DFT results

With transition-state theory on rev-vdW-DF2//r2SCAN+rVV10, we obtain for the reaction Si-H* + BCl3 → Si-BCl2* + HCl (ligand exchange on a hydrogen-ended surface) on Si(100)-2×1 with both atoms of every dimer capped by a single H (1.18 nm² surface cell) (remark: not checked against measurements) a log10 of the gas-surface reaction rate in s⁻¹ per free site at a reactant gas pressure of 1 Torr and 100 °C of -13.4, a log10 of the gas-surface reaction rate in s⁻¹ per free site at a reactant gas pressure of 1 Torr and 200 °C of -10.1, a log10 of the gas-surface reaction rate in s⁻¹ per free site at a reactant gas pressure of 1 Torr and 300 °C of -8.0, a log10 of the gas-surface reaction rate in s⁻¹ per free site at a reactant gas pressure of 1 Torr and 400 °C of -6.4, a log10 of the rate constant in s⁻¹ from the adsorbed state at 100 °C of -5.7 and a log10 of the rate constant in s⁻¹ from the adsorbed state at 200 °C of -1.9.
Calculations on the etch step (*O)2SiF2 + H2S(g) → (*O)SiF2(SH) + *OH (H2S breaking the Si-O back bond; once the site has reacted with 1 HF) on hydroxylated α-cristobalite SiO2(101) (4.9 OH/nm², single silanols) (1.63 nm² surface cell) with transition-state theory on r2SCAN+rVV10 (remark: this method missed its lab check on barriers; a higher saddle may lie on the way) yield a log₁₀[r(1 Torr, 25 °C)/s⁻¹] for reaction from the gas phase (r per free site) of -19.6, a log₁₀[r(1 Torr, 250 °C)/s⁻¹] for reaction from the gas phase (r per free site) of -10.5, a log₁₀[r(1 Torr, 600 °C)/s⁻¹] for reaction from the gas phase (r per free site) of -5.5, a log10 of the rate constant in s⁻¹ for reaction from the adsorbed state at 25 °C of -16.9, a log10 of the rate constant in s⁻¹ for reaction from the adsorbed state at 250 °C of -4.8 and a log10 of the rate constant in s⁻¹ for reaction from the adsorbed state at 600 °C of 1.7.
With transition-state theory on HSE06-D3(BJ)//r2SCAN+rVV10, we obtain for the reaction SiH4(g) → SiH3* + H* (dissociative adsorption) at the two atoms of one dimer (bare Ge and bare Ge) on clean Si(001) 2×1 surface terminated by two atomic layers of Ge (2.36 nm² surface cell) (remark: r2SCAN+rVV10 missed its lab check on barriers) a log10 of the gas-surface reaction rate in s⁻¹ per free site at a reactant gas pressure of 1 Torr and 400 °C of 0.9, a log10 of the gas-surface reaction rate in s⁻¹ per free site at a reactant gas pressure of 1 Torr and 600 °C of 1.5, a log10 of the gas-surface reaction rate in s⁻¹ per free site at a reactant gas pressure of 1 Torr and 800 °C of 1.9, a log10 of the gas-surface reaction rate in s⁻¹ per free site at a reactant gas pressure of 1 Torr and 1000 °C of 2.2, a log10 of the rate constant in s⁻¹ from the adsorbed state at 400 °C of 6.9 and a log10 of the rate constant in s⁻¹ from the adsorbed state at 600 °C of 8.0.